formula & space group & theory & density of states within about 0.4 eV of the Fermi level [states/eV per atom] & spin polarisation near the Fermi level [%] & largest spin moment on one atom [μB] \\
\hline
Co4 Fe1 W1 & F-43m, No. 216 & LDA & 1.411 & -42.76 & 2.261 \\